Simulation summary

## VHf3CN3 [Amm2, No. 38], alternating spin-up and spin-down (100) planes
optB88-vdW results
average DOS within approximately ±0.4 eV of the Fermi level: 0.395 states/eV per atom
highest spin magnetic moment among all atomic sites: 0.599 μB

## Nb3Ta3C4N2 [Pm, No. 6], +3% uniaxial strain parallel to [001]
PBE results
average DOS within approximately ±0.4 eV of the Fermi level: 0.465 states/eV per atom
strain-induced change in total energy: 8.633 meV atom⁻¹
σ_uniaxial (tensile > 0): 7.777 GPa

## Cu4AgAs3S4 [Pm, No. 6], at a pressure of 2 GPa
PBE+D3(BJ) results
average DOS within approximately ±0.4 eV of the Fermi level: 0.310 states/eV per atom

## MoTa5N6 [P-6m2, No. 187]
PBEsol results
average DOS within approximately ±0.4 eV of the Fermi level: 0.173 states/eV per atom

## V2LiO4 [P2_1/m, No. 11], -4.5% uniaxial strain parallel to [001]
PBEsol results
average DOS within approximately ±0.4 eV of the Fermi level: 0.522 states/eV per atom
electron spin polarization in an energy window around EF: 87.07 %
highest spin magnetic moment among all atomic sites: 1.241 μB

## ReMoS4 [P-3m1, No. 164], at a pressure of 4 GPa
r²SCAN+rVV10 results
average DOS within approximately ±0.4 eV of the Fermi level: 0.408 states/eV per atom

## Fe7Cr5Y [Imm2, No. 44], (001) biaxial strain, ε = -2%
rSCAN results
remark: doubtful
average DOS within approximately ±0.4 eV of the Fermi level: 0.849 states/eV per atom
electron spin polarization in an energy window around EF: 0.65 %
highest spin magnetic moment among all atomic sites: 2.459 μB

## WAsI [Pm, No. 6], (001) biaxial strain, ε = -4.5%
r²SCAN+rVV10 results
average DOS within approximately ±0.4 eV of the Fermi level: 0.451 states/eV per atom

## hexagonal Laves phase Fe2Sc, in the unit cell of TaFe2
PBE results
average DOS within approximately ±0.4 eV of the Fermi level: 0.926 states/eV per atom
electron spin polarization in an energy window around EF: 3.52 %
highest spin magnetic moment among all atomic sites: 1.436 μB

## B2 MgY [Pm-3m], started as CsCl type
WC results
average DOS within approximately ±0.4 eV of the Fermi level: 1.052 states/eV per atom

## Si8C3Ge5 [Cm], +2.4% biaxial strain in the (001) plane
GFN1-xTB (tight binding) results
average DOS within approximately ±0.4 eV of the Fermi level: 0.167 states/eV per atom
strain-induced change in total energy: 12.57 meV atom⁻¹
average in-plane normal stress (+ tensile, − compressive): 4.400 GPa

## NbW2CN2 [P3m1], at 2 GPa
PBEsol results
average DOS within approximately ±0.4 eV of the Fermi level: 0.513 states/eV per atom

## Chevrel phase CaMo6S8
LDA results
remark: doubtful
average DOS within approximately ±0.4 eV of the Fermi level: 0.441 states/eV per atom

## Si5C7 [Amm2, No. 38], at a pressure of 1.5 GPa
r²SCAN+rVV10 results
average DOS within approximately ±0.4 eV of the Fermi level: 0.227 states/eV per atom

## ordered Zr0.375Ti0.625Si [Pmm2, No. 25], at a pressure of 2 GPa
LDA results
average DOS within approximately ±0.4 eV of the Fermi level: 0.592 states/eV per atom

## Ti3ZrHf2H6 [Pm, No. 6]
SCAN results
average DOS within approximately ±0.4 eV of the Fermi level: 0.519 states/eV per atom

## V2Zr4HfN7 [Cm, No. 8], (001) biaxial strain, ε = +2%
PBE results
average DOS within approximately ±0.4 eV of the Fermi level: 0.445 states/eV per atom

## Si6C5Ge [Cm, No. 8], (001)-plane biaxial strain: +1%, cell clamped out of plane
PBE results
average DOS within approximately ±0.4 eV of the Fermi level: 0.097 states/eV per atom
strain-induced change in total energy: 3.001 meV atom⁻¹
average in-plane normal stress (+ tensile, − compressive): 4.140 GPa

## Ta3CN2 [Imm2, No. 44], (001) biaxial strain, ε = +3%
revPBE results
average DOS within approximately ±0.4 eV of the Fermi level: 0.235 states/eV per atom
strain-induced change in total energy: 36.54 meV atom⁻¹
average in-plane normal stress (+ tensile, − compressive): 15.47 GPa

## VNbN2 [P-6m2, No. 187]
rev-vdW-DF2 results
average DOS within approximately ±0.4 eV of the Fermi level: 0.171 states/eV per atom

## Cr4CaO8 [R-3m, No. 166]
PBEsol results
average DOS within approximately ±0.4 eV of the Fermi level: 0.497 states/eV per atom
electron spin polarization in an energy window around EF: 99.88 %
highest spin magnetic moment among all atomic sites: 2.552 μB

## nickel diselenide [Pa-3, No. 205], (111)-plane biaxial strain: +3%, cell clamped out of plane
PBEsol results
average DOS within approximately ±0.4 eV of the Fermi level: 0.655 states/eV per atom
strain-induced change in total energy: 21.73 meV atom⁻¹
average in-plane normal stress (+ tensile, − compressive): 6.309 GPa

## IrRu3O8 [C2/m, No. 12], (001) biaxial strain, ε = -1.5%
r2SCAN results
average DOS within approximately ±0.4 eV of the Fermi level: 0.496 states/eV per atom
strain-induced change in total energy: 4.830 meV atom⁻¹
average in-plane normal stress (+ tensile, − compressive): -4.784 GPa

## chromium(III) nitride [I4/mmm, No. 139], (001) biaxial strain, ε = -1.5%
LDA results
average DOS within approximately ±0.4 eV of the Fermi level: 0.789 states/eV per atom
highest spin magnetic moment among all atomic sites: 2.195 μB
experiment: unstrained CrN (phase not stated): ordered moment = 2.36 μB (for Cr, 4.2 K, low-temperature distorted phase, neutron diffraction)